formula, symmetry, case, functional, remark, result
InGa₆AlN₈, P4̄2m, "biaxial ε∥ = -2.4%, (001) plane", GFN1-xTB (tight binding), -, energy relative to the unstrained structure 6.773 meV atom⁻¹; average of the two in-plane principal stresses (tension taken as positive) -3.460 GPa
Cd₂TeSe, P4̄m2, "biaxial ε∥ = -3.6%, (110) plane", Stillinger-Weber (force field), -, energy relative to the unstrained structure 20.28 meV atom⁻¹; average of the two in-plane principal stresses (tension taken as positive) -3.042 GPa
SnGe₃, P6₃mc, uniaxially strained by +1.5% along [0001], PET-OMat-S (machine-learned potential), -, energy relative to the unstrained structure 1.694 meV atom⁻¹; uniaxial stress (tension positive) 1.352 GPa
tetragonal BaO2, I4/mmm, -0.8% biaxial strain in the (100) plane, DFT (PBE), -, energy relative to the unstrained structure 0.888 meV atom⁻¹; average of the two in-plane principal stresses (tension taken as positive) -1.017 GPa
CdGeN₂, P3m1, "biaxial ε∥ = +3%, (101̄0) plane", PBEsol+D3(BJ), doubtful: it includes the strain energy of another functional's geometry, energy relative to the unstrained structure 26.25 meV atom⁻¹
Ta₃SbO₁₀, Pm, "under uniaxial strain of +2.25% in the [010] direction, other dimensions fixed", DFT (PBE), -, energy relative to the unstrained structure 12.97 meV atom⁻¹; uniaxial stress (tension positive) 13.18 GPa
CdZnS₂, P3m1, "biaxial ε∥ = -3%, (112̄0) plane", PET-OMAD-S (machine-learned potential), -, energy relative to the unstrained structure 12.27 meV atom⁻¹; average of the two in-plane principal stresses (tension taken as positive) -2.849 GPa
wurtzite CdS, P6₃mc, "biaxial ε∥ = -0.8%, (0001) plane", Stillinger-Weber (force field), -, energy relative to the unstrained structure 1.389 meV atom⁻¹; average of the two in-plane principal stresses (tension taken as positive) -1.137 GPa